{"compound": "diamond cubic silicon", "space_group": "Fd-3m, #227", "system": "In-vacancy complex (In_Si–V_Si), charge 0, spin 1/2, about C2h symmetry, nucleus: Si with 4 Si at 2.35 to 2.36 Å, 3.91 Å from the atom with the most spin, mean of 4 alike", "method": "HSE06", "remark": "sensitive to the k-mesh; the isotropic part lacks core polarization", "Si-29 contact hyperfine constant [MHz]": -9.84, "axial component b of the ²⁹Si hyperfine tensor (A∥ = a + 2b) [MHz]": -2.77}
{"compound": "beta-silicon nitride", "space_group": "P6_3/m, #176", "system": "C–C complex (C_N–C_Si), charge +2, spin 1/2, on the N site with 3 Si at a mean 1.73 Å, about Cs symmetry, nucleus: Si with 3 N at 1.73 to 1.77 Å and 1 C at 1.95 Å, 1.95 Å from the atom with the most spin", "method": "HSE06", "remark": "the isotropic part lacks core polarization", "Si-29 contact hyperfine constant [MHz]": 48.2, "axial component b of the ²⁹Si hyperfine tensor (A∥ = a + 2b) [MHz]": 2.42}
{"compound": "quartz (silica)", "space_group": "P3_221, #154", "system": "N interstitial, charge 0, spin 1/2, about C1 symmetry, nucleus: Si with 4 O at 1.61 to 1.62 Å, 2.74 Å from the atom with the most spin", "method": "DD-PBE0 on HSE06 geometries", "remark": "the isotropic part lacks core polarization", "Si-29 contact hyperfine constant [MHz]": 0.74, "axial component b of the ²⁹Si hyperfine tensor (A∥ = a + 2b) [MHz]": -0.55}
{"compound": "4H-silicon carbide", "system": "Si–vacancy complex (Si_C–V_C), 4H polytype, charge -1, spin 1/2, on the quasi-cubic site of C and the quasi-cubic site of C, about C1 symmetry, nucleus: Si with 4 Si at 2.17 to 2.22 Å, part of the defect, 3.35 Å from the atom with the most spin", "method": "r2SCAN on HSE06 geometries", "remark": "the isotropic part lacks core polarization", "Si-29 contact hyperfine constant [MHz]": 2.08, "axial component b of the ²⁹Si hyperfine tensor (A∥ = a + 2b) [MHz]": 0.46}